## NiAgSn₆ (R3̄, #148)
PBEsol results
remark: without LO-TO splitting
highest optical phonon frequency at Γ: 235 1/cm

## Rh₃Ni₅ (Cmmm, #65)
MACE-MPA-0 (machine-learned potential) results
remark: without LO-TO splitting
highest optical phonon frequency at Γ: 230 1/cm

## Pt₄In₃Ge (I4/mmm, #139)
PBEsol results
remark: without LO-TO splitting
highest optical phonon frequency at Γ: 178 1/cm

## V₇Ni (Im3̄m, #229)
PET-OMat-S (machine-learned potential) results
remark: without LO-TO splitting
highest optical phonon frequency at Γ: 281 1/cm

## CoAg₂ (I4/mmm, #139)
PBEsol results
remark: without LO-TO splitting
highest optical phonon frequency at Γ: 212 1/cm

## Na₂InBiBr₆ (R3, #146)
r²SCAN results
remark: without LO-TO splitting
highest optical phonon frequency at Γ: 160 1/cm

## Ni₇Ag₄ (C2/m, #12)
SevenNet-l3i5 (machine-learned potential) results
remark: without LO-TO splitting
highest optical phonon frequency at Γ: 269 1/cm

## Ta₄VMn₅ (P4/mmm, #123)
PET-OMat-S (machine-learned potential) results
remark: without LO-TO splitting
highest optical phonon frequency at Γ: 334 1/cm